HISS run on interstitial O atom in the vicinity of the SiO2/Si3N4 interface, 2.4 Å into the amorphous Si3N4 from interface 1, bonded to 2 Si at charge 0, bonded to 2 Si at charge -2 (remark: one site in one model; the same calculation in HSE06 missed its lab check) finished: thermodynamic transition level ε(0/-2) relative to the valence band maximum of amorphous Si3N4 = 2.46 eV